Al6P5As [P-4m2, no. 115] | DFT-PBEsol | mean electron mass: 0.31 m_e